## MnCu2 (space group I4/mmm)
r²SCAN results
magnetization M: 1.32 μB per atom

## YBeSiBO6 (space group P-1, #2)
r²SCAN results
magnetization M: 0.00 μB per atom

## La3Si3Sb (space group Cmcm, #63)
r²SCAN results
magnetization M: 0.00 μB per atom

## calcite-type indium(III) borate (space group R-3c, #167)
r²SCAN results
magnetization M: 0.00 μB per atom

## HgAuBr3 (space group Cm, #8)
r²SCAN+rVV10 results
magnetization M: 0.00 μB per atom

## LiAg2VO4 (space group C2221)
r²SCAN results
magnetization M: 0.00 μB per atom

## YN (space group P63/mmc)
r²SCAN results
magnetization M: 0.00 μB per atom

## TlFeO(CO3) (space group Pca2_1, #29)
HSE results
magnetization M: 0.00 μB per atom